Computed values

crystal & system & theory & remark & result \\
\hline
corundum (Al$_2$O$_3$) & complex of carbon at the oxygen position and gallium at the aluminum position (C$_\text{O}$–Ga$_\text{Al}$), charge -1, spin 1/2, about C1 symmetry & r2SCAN on HSE06 geometries & - & net spin on all the Al atoms 0.08 electrons; net spin on all the C atoms 0.74 electrons; net spin on all the Ga atoms 0.01 electrons; net spin on all the O atoms 0.17 electrons \\
AlN & complex of gallium at the aluminum position and an interstitial hydrogen atom (Ga$_\text{Al}$–H$_\text{i}$), charge 0, spin 1/2, about Cs symmetry & r2SCAN on HSE06 geometries & this charge is never the stable one & net spin on all the Al atoms 0.07 electrons; net spin on all the Ga atoms 0.00 electrons; net spin on all the H atoms 0.53 electrons; net spin on all the N atoms 0.40 electrons \\